First-principles data

At the MACE-MPA-0 (machine-learned potential) level, Y2ZnIn [P4/mmm] (-1.2% uniaxial strain along [001]) shows an energy relative to the unstrained cell of 0.452 meV/atom and a uniaxial stress, positive in tension of -0.491 GPa.
At the RS-DDH level, Na$_2$Cd$_2$SSe$_2$ [#12] shows a calculated smallest direct gap of 2.562 eV.